low-density a-InGaZnO$_4$ (ρ = 5.24 g/cm³), In atom (bonded to 4 O at 2.02 to 2.09 Å), defect-free, quenched sample 7; r2SCAN with semicore states (remark: such values missed their lab check, which had only other elements; a learned potential made the glass); quadrupole coupling C_Q of ¹¹⁵In: 308 MHz
bare rutile SnO2(110), Cl atom (in Cl3Hf; bonded to Hf) of the adsorbed product of the step HfCl4 → HfCl3* + Cl*, coverage 0.78 per nm²; r2SCAN ΔSCF on r2SCAN+rVV10 geometries (remark: not checked against measurements; the product may have lower forms); core-level Cl 2p3/2 binding-energy shift (relative to Cl bonded to Hf in gaseous HfCl4): -0.96 eV; initial-state part of the Cl 2p3/2 shift (relative to Cl bonded to Hf in gaseous HfCl4): 0.11 eV; final-state (screening) part of the Cl 2p3/2 shift (relative to Cl bonded to Hf in gaseous HfCl4): -1.07 eV
Cu(100) with its terrace covered by 1.0 H per nm², etch step *Cu + *H → CuH(g) (the Cu is an adatom, and takes H from the terrace), 1.01 nm² cell; transition-state theory on RPBE//r2SCAN+rVV10 (remark: not checked against measurements; a higher saddle may lie on the way; the products lie above the transition state); log10 of the rate constant of crossing the barrier in s⁻¹ (25 °C): 9.0; log10 of the rate constant of crossing the barrier in s⁻¹ (250 °C): 10.7; log10 of the rate constant of crossing the barrier in s⁻¹ (600 °C): 11.6
unsupported (110) nanosheet comprising 2 cationic layers of t-ZrO$_2$ (P42/nmc), indexed on a 3.6 × 3.6 × 5.2 Å cell, bare, held to its symmetry; LDA on r2SCAN+rVV10 geometries (remark: not checked against measurements); energy of the crystal that it was cut from relative to the bulk monoclinic (P21/c) phase: 54.7 meV per cation
diamond cubic elemental silicon, substitutional Fe atom, net spin 3 μB at charge +1 and 4 μB at charge 0; HSE06 (remark: the spin is unsure; such energies were too low in their lab check); vertical emission energy if radiative (electron capture at charge +1): 0.96 eV; vertical photoionization energy (electron release from charge 0): 1.11 eV; vertical photoionization energy (hole release from charge +1): 0.18 eV
reaction Cu(CH3)* + H* → Cu* + CH4* on Al-terminated θ-CuAl2(001); rev-vdW-DF2 (remark: the saddle is only one stage's, and another may be higher; DFT didn't follow the whole path); Cu-C distance in the transition state (breaking bond): 2.07 Å; C-H distance in the transition state (forming bond): 1.65 Å; magnitude of the transition state's imaginary frequency (rigid slab): 1096 cm-1; net Bader charge on the adsorbate in the transition state: -0.88 e; zero-point correction to the forward barrier: 0.00 eV
cubic Laves phase YRh$_2$, r2SCAN structure; HSE06 + Boltzmann transport with a constant mean free path (remark: the same calculation in r2SCAN missed its lab check); ordinary weak-field Hall coefficient at 295 K (negative if electron-like): 1.47 ×10⁻¹⁰ m³/C
gas-phase dissociative ionization e⁻ + Ge(tBu)Cl3 → Ge(tBu)Cl2⁺ + Cl + 2 e⁻; r2SCAN-D4//ωB97X-D3(BJ) (remark: not checked against measurements); thermochemical threshold energy at 0 K: 11.31 eV
homogeneous gas-phase protolytic reaction between MoO$_2$Cl$_2$ and H$_2$O$_2$ producing MoO$_2$(OOH)Cl and HCl; ωB97X-D3(BJ); Mo-Cl distance (reacting bond in the first reactant): 2.24 Å; Mo-Cl Mayer bond order (reacting bond in the first reactant): 1.00; Hirshfeld charge on the Mo in the first reactant: 0.89 e; H-O distance (reacting bond in the second reactant): 0.97 Å; H-O Mayer bond order (reacting bond in the second reactant): 0.98
Al(CH$_3$CH(CH$_2$)CH$_3$)2(Me-amd)* → Al(CH$_3$CH(CH$_2$)CH$_3$)(Me-amd)* + CH$_3$CH(CH$_2$)CH$_3$* on the Al/Co-terminated CoAl(110) surface, Me-amd: N,N'-dimethylacetamidinate; rev-vdW-DF2 (remark: this method missed its lab check; the saddle has no imaginary mode on a rigid slab); energy of the transition state relative to the gas-phase reactant: -1.73 eV
a-Al$_2$O$_3$/a-InGaZn$_4$O$_7$ interface with a nearby oxygen vacancy, 0.4 Å into the amorphous Al2O3 from interface 2, at a site bonded to 2 Al + 1 In; r²SCAN (remark: one site in one model; one charge is only metastable; a nearby site is lower; a lower state of another sort isn't counted; includes a wider rearrangement of the stack; not converged with the cell's size; an unsure charge correction; a lower structure may be missing; the same calculation in HSE06 missed its lab check); transition level above valence band of amorphous InGaZn4O7 (+2/+1): 2.62 eV; transition level above valence band of amorphous InGaZn4O7 (+2/0): 2.00 eV
perovskite SrTiO$_3$ with 1 Zn_Ti and 2 Nb_Ti substitutions in 8 formula units, lowest arrangement found, stress-free, space group P1; r2SCAN+rVV10 (remark: not checked against measurements; functionals give different space groups); effective coordination number of Zn: 6; largest displacement of Zn from its ideal site: 0.02 Å; mean bond length of Nb: 1.973 Å; shortest bond of Nb: 1.919 Å; effective coordination number of Nb: 5.9; largest displacement of Nb from its ideal site: 0.03 Å
loss of H⁺ from [CrCl$_4$(H$_2$O)$_2$]⁻ to give [CrCl$_4$(OH)(H$_2$O)]²⁻ in aqueous solution; ωB97M-V/SMD//B3LYP-D4 with 12 explicit outer waters (remark: this method missed its lab check; the method's mean absolute error on like measurements is 1.6 log units); pKa at 25 °C: 9.2; standard Gibbs energy of reaction at 25 °C: 52.6 kJ/mol
hydrogen-modified NiSi(010) (initially bare, 28.3 adsorbed H/nm², Pnma indexing with b as the smallest lattice constant), removal of one surface atom as SiH4(g), 1.13 nm² cell; rev-vdW-DF2//r2SCAN+rVV10 (remark: not checked against measurements; a rebuilt layer, which a real surface needn't reach; an upper bound; the starting surface has a lower form); removal energy (at the easiest site found, with any ligands taken from the surface): 0.98 eV
(111)-oriented CoSi$_2$ with a bare surface ending in the atomic planes Si, Co, Si, O atom (bonded to N, and to Si of the surface) of intact adsorbed NO, coverage 0.91 per nm²; r2SCAN+rVV10; bond length O-N: 1.43 Å; bond length O-Si (to the surface): 1.75 Å; height above the adsorbate-free surface's top heavy atom: 1.3 Å
hydroxylated monoclinic HfO$_2$($\bar{1}$11) with 2.3×10¹⁴ cm⁻² terminal and 2.3×10¹⁴ cm⁻² bridging OH groups, reaction O-H* + Hf(OMe)4 → O-Hf(OMe)3* + MeOH (first ligand exchange), 1.31 nm² cell; r2SCAN+rVV10 (remark: this method missed its lab check on barriers; a higher saddle may lie on the way); activation barrier (from the adsorbed state): 0.82 eV; transition-state energy (relative to the separated reactants): -3.39 eV; reverse barrier (from the adsorbed products): 0.23 eV; overall barrier (largest rise from any state to a later one, desorption included): 1.60 eV